DFT results

r2SCAN+U gives monoclinic MnCa3O4 (space group #12) a formation energy of -2.9 eV/atom. r2SCAN meta-GGA gives hexagonal Ga3Cu2Y (space group #191) a formation energy of -0.4 eV/atom. r2SCAN meta-GGA gives orthorhombic Zn3Ir2Ni (space group #65) a formation energy of -0.2 eV/atom. r2SCAN+rVV10 gives monoclinic Mg2Sr2Sb3 (space group #12) a formation energy of -1.0 eV/atom. r2SCAN meta-GGA gives tetragonal Zn2NbTi3 (space group #123) a formation energy of -0.1 eV/atom. r2SCAN meta-GGA predicts that K4MgPu3O12 (space group Im-3m) has a formation energy of -2.6 eV/atom. r2SCAN meta-GGA predicts that monoclinic Pd8CrV2 (space group #12) has a formation energy of -0.2 eV/atom. r2SCAN+rVV10 predicts that orthorhombic LaSrAsO (space group #26) has a formation energy of -2.3 eV/atom. r2SCAN meta-GGA predicts that Li4UPu3Se8 (space group R-3m) has a formation energy of -1.7 eV/atom. r2SCAN meta-GGA predicts that Ba3Mg4Zn4 (space group Immm) has a formation energy of -0.1 eV/atom. r2SCAN+rVV10 predicts that orthorhombic Ag3SiSe4 (space group #31) has a formation energy of -0.2 eV/atom. r2SCAN meta-GGA gives orthorhombic Ir6MgSc5 (space group #71) a formation energy of -1.0 eV/atom. r2SCAN meta-GGA predicts that orthorhombic Ni5B16 (space group #51) has a formation energy of 0.0 eV/atom. r2SCAN meta-GGA gives orthorhombic Sn3La7N2 (space group #65) a formation energy of -1.1 eV/atom. r2SCAN meta-GGA predicts that orthorhombic Mn2LaGeN (space group #63) has a formation energy of -0.9 eV/atom. r2SCAN meta-GGA predicts that tetragonal Ga2AuTi2 (space group #127) has a formation energy of -0.5 eV/atom. r2SCAN meta-GGA predicts that orthorhombic Rh3BaGe2 (space group #74) has a formation energy of -0.7 eV/atom. r2SCAN meta-GGA predicts that triclinic KC4N3 (space group #2) has a formation energy of 0.1 eV/atom. r2SCAN+rVV10 gives triclinic C14H21NO3Si (space group #2) a formation energy of -0.2 eV/atom. r2SCAN meta-GGA gives orthorhombic AuLa3 (space group #62) a formation energy of -0.5 eV/atom. r2SCAN meta-GGA gives tetragonal PdNiSrP2 (space group #119) a formation energy of -0.8 eV/atom. r2SCAN+rVV10 gives Hg3Tl4O2 (space group C2/m) a formation energy of -0.4 eV/atom. r2SCAN meta-GGA predicts that trigonal ScAg2Cs3F9 (space group #164) has a formation energy of -2.8 eV/atom. Experimentally, H2SO4 (phase not stated) has a formation enthalpy of -193.1 kcal/mol (from rhombic sulfur and gaseous elements). r2SCAN+rVV10 gives monoclinic H2SO4 (space group #15) a formation energy of -1.2 eV/atom. r2SCAN+rVV10 predicts that Rb6HBr3Cl2 (space group C2/m) has a formation energy of -1.8 eV/atom. r2SCAN meta-GGA gives orthorhombic K2IrCl5·H2O (space group #62) a formation energy of -1.4 eV/atom. r2SCAN+rVV10 gives monoclinic HfY2K2Se6 (space group #12) a formation energy of -1.9 eV/atom. r2SCAN+U predicts that orthorhombic NpCsSbO6 (space group #74) has a formation energy of -2.4 eV/atom. r2SCAN meta-GGA predicts that orthorhombic In2Ru2La3 (space group #62) has a formation energy of -0.5 eV/atom. r2SCAN+rVV10 gives rhombohedral SrRb4Cl6 (space group #167) a formation energy of -2.5 eV/atom. r2SCAN meta-GGA gives monoclinic YCaO2Cl (space group #12) a formation energy of -3.4 eV/atom. r2SCAN meta-GGA predicts that La2Pt4SnSb3 (space group P-4m2) has a formation energy of -1.0 eV/atom.